Crystal  Symmetry  Case  Functional  Result
BiAlTeO6  P-31c  temperature: 300, carriers: holes, doping: 19  r2SCAN's bands with HSE06's correction to the gap (with spin-orbit coupling)  bandgap calculated with spin–orbit coupling (SOC) 3.40 eV
LiSrGaN2  P21/c  -  r2SCAN+rVV10  net magnetization 0.00 Bohr magnetons per atom
Ca3GeS4  R3m  -  HSE06  theoretical band gap 1.62 eV
CaSbSe2I  C2/m  -  r2SCAN+rVV10  ρ_calc 4.78 g/cm3; energy relative to competing phases 22 meV atom⁻¹; E_coh per atom 3.52 eV/atom
CaPd2Ge2  I4/mmm  -  r2SCAN  spin polarization of the current (negative for minority spin) 0.0 %; minimum plasma frequency over all directions 5.28 eV; intraband plasma frequency maximised over crystal directions 5.84 eV; ρλ product 11.2 10⁻¹⁶ Ω m²; ρλ figure of merit along the optimum axis 11.0 10⁻¹⁶ Ω m²; ρλ figure of merit along the least favorable axis 11.5 10⁻¹⁶ Ω m²
AcGaO3  Pm-3m  -  the Bethe-Salpeter equation (on r2SCAN's bands)  S_1 exciton binding energy (BSE) 0.188 eV; energy of the first bright exciton relative to the lowest singlet exciton 0.000 meV
cubic double perovskite Cs2BiAuBr6  -  -  r2SCAN+rVV10, averaged at 300 K  direction-averaged hole mass 0.30 m_e
Tl2Hg(SeO3)2  R-3m  -  r2SCAN  ΔE_f -0.81 eV/atom
SrH2  Fm-3m  -  r2SCAN+rVV10  DOS effective mass of electrons m_de 1.19 m_e; smallest principal value of the conduction-band effective mass tensor 0.51 m_e; maximum directional electron effective mass 0.51 m_e; CB to CB+1 separation ΔE at the CBM k-point 5.00 eV; DOS effective mass m_d* for holes 0.37 m_e; minimum eigenvalue of the hole effective-mass tensor 0.38 m_e
K2InBrCl2  Immm  -  optB86b-vdW  cell volume per atom 32.5 A^3/atom
KRh2P2  I4/mmm  -  r2SCAN  solar absorptivity of a planar surface 61 %; negative of the ratio of the real to the imaginary part of the permittivity at 633 nm 0.00; reflectance at 633 nm 32 %; visible light transmittance of a 10 nm thick film 41 %
Mg2PtGe  P63/mmc  -  r2SCAN, for the best-conducting or the mean polarisation  lowest plasmon energy for the most conductive or the average polarisation 15.06 eV
LuRh2Be3  P6/mmm  -  a learned potential, which relaxed it where DFT didn't  volume of the structure optimised with an ML potential alone 13.15 A^3/atom; ΔE_f (MLIP-only relaxation) -0.558 eV/atom; MLIP hull distance at the MLIP-optimized geometry 95 meV atom⁻¹
orthorhombic PdSe2  Pbca  -  r2SCAN+rVV10  ΔE_f -0.31 eV/atom
LuAgMgS3  R3m  -  PBEsol  theoretical minimum direct band gap 1.57 eV
Li4Cu2AlSn  P-4m2  -  r2SCAN  ρ_calc 4.32 g/cm3; energy relative to competing phases 86 meV atom⁻¹; E_coh per atom 2.87 eV/atom; DOS(E_F) 0.28 per eV per atom
Pd2Te4Se3  R3  -  r2SCAN+rVV10  ρ_calc 7.48 g/cm3; energy relative to competing phases 38 meV atom⁻¹; E_coh per atom 3.20 eV/atom; DOS(E_F) 0.51 per eV per atom
Li2HPO4  Pmn21  -  r2SCAN  high-frequency dielectric constant 2.35; frequency of the softest optical mode at the Brillouin-zone center 109 cm^-1; highest phonon frequency at Γ with the non-analytical term correction 3513 cm^-1
Sr2Hg2PbBi  P3m1  -  r2SCAN with spin-orbit coupling  Fermi-surface-averaged spin splitting in r²SCAN 193 meV
InTeCl  Pm  -  r2SCAN, of the electrons alone, at long wavelengths  birefringence 0.430; refractive index 2.331
La3AlCl2  P4/mmm  -  r2SCAN+rVV10  maximum on-site magnetic moment 0.06 μ_B; saturation magnetisation μ_0M_s 0.03 T; modulus of the electron spin polarization P(E_F) 4 %; energetic preference for ferromagnetism over the lowest-lying alternative ordering 10.5 meV per magnetic atom
Sn3F8  P21/c  -  HSE06  theoretical band gap 4.53 eV
RbFeSeS  Immm  -  r2SCAN+rVV10  cell volume per atom 27.3 A^3/atom
CaMgIn6  Fm-3m  -  r2SCAN, from the optical spectrum  plasma frequency of the conduction electrons 7.62 eV
YPdGe2  Immm  -  r2SCAN  ΔE_f -0.80 eV/atom
Na3BiO4  P2/c  -  r2SCAN+rVV10  energy relative to competing phases -89 meV atom⁻¹
Y2CuSi3  Imm2  -  r2SCAN  ρ_calc 4.82 g/cm3; E_coh per atom 5.13 eV/atom; DOS(E_F) 0.331 per eV per atom
LiSrGe2  Pnma  -  r2SCAN+rVV10  intraband plasma frequency maximised over crystal directions 3.74 eV; plasma frequency anisotropy (ω_p,max − ω_p,min) 1.90 eV
AgMoO2(AsO4)  P212121  -  HSE06  theoretical band gap 3.37 eV
Cs4ThO4  C2/m  -  r2SCAN  net magnetization 0.00 Bohr magnetons per atom
YNi2SiP  I4mm  -  phonons alone in r2SCAN, at 300 K  electronic mean free path ℓ at T = 300 K calculated with r²SCAN 10.6 nm
Sr2N  R-3m  -  r2SCAN  ΔE_f -0.68 eV/atom